Simulation summary

crystal & space group & system & method & result \\
\hline
Ir$_{3}$Si & I4/mcm, #140 & point defect $\mathrm{Ta_{Ir}}$ (13-fold site), 1 out of 24 & DFT (r2SCAN) & lattice parameter a 5.269 Å; unit-cell parameter c 7.988 Å; ⟨d$_{NN}$⟩ (dopant site, 13-fold coordination) 2.758 Å; change in average atomic volume 1.074 % \\
RuH & Fm-3m & (110) surface, 7.0 Å film & DFT (PBEsol) & E$_{vac}$ − E$_{F}$ 4.45 eV \\